PBEsol gives TaHfCN in R3m, No. 160 a formation energy from the elements of -1.3 eV atom⁻¹.

LDA predicts that NiPtZr2Si4 in Pm, No. 6 (remark: doubtful: it includes the strain energy of another functional's geometry) has a formation energy from the elements of -0.7 eV atom⁻¹.

MACE-MPA-0+D3(BJ) (machine-learned potential) gives ZnSnN2 in R3m a formation energy from the elements of 0.0 eV atom⁻¹.

r2SCAN predicts that NiRu3GeSi3 in Pm, No. 6 (remark: doubtful: it includes the strain energy of another functional's geometry) has a formation energy from the elements of -0.5 eV atom⁻¹.

PBE predicts that TaHf in P-3m1, No. 164 has a formation energy from the elements of 0.3 eV atom⁻¹.

PBE+D3(BJ) gives ScSbSe2Te in R3m, No. 160 a formation energy from the elements of -0.8 eV atom⁻¹.

PET-OMat-S (machine-learned potential) predicts that In4Cu7Ni in P-3m1, No. 164 has a formation energy from the elements of 0.0 eV atom⁻¹.

PBE+U predicts that CoTiGd3 in C2/m, No. 12 has a formation energy from the elements of 0.1 eV atom⁻¹.

r2SCAN gives ScBiFe2O6 in C2/m (remark: doubtful: it includes the strain energy of another functional's geometry) a formation energy from the elements of -1.7 eV atom⁻¹.

WC gives PdZrS4 in P2/m, No. 10 (remark: doubtful: it includes the strain energy of another functional's geometry) a formation energy from the elements of -0.8 eV atom⁻¹.

SCAN predicts that Al2RuFeO6 in C2/m (remark: doubtful: it includes the strain energy of another functional's geometry) has a formation energy from the elements of -1.3 eV atom⁻¹.

MACE-MPA-0 (machine-learned potential) gives ZnSnTe2 in P-6m2, No. 187 (remark: doubtful: it includes the strain energy of another functional's geometry) a formation energy from the elements of -0.2 eV atom⁻¹.

PET-MAD-S 1.6 (machine-learned potential) gives ordered Sn0.625Si0.375 in Cm, No. 8 a formation energy from the elements of 0.2 eV atom⁻¹.

SevenNet-0 (machine-learned potential) predicts that ZnMgNI in R3m, No. 160 has a formation energy from the elements of -0.3 eV atom⁻¹.

PBEsol gives H2HgSiO4 in Pmc21 a formation energy from the elements of -1.4 eV atom⁻¹.

SevenNet-0 (machine-learned potential) predicts that WMo2CrN4 in P-3m1 has a formation energy from the elements of -0.4 eV atom⁻¹.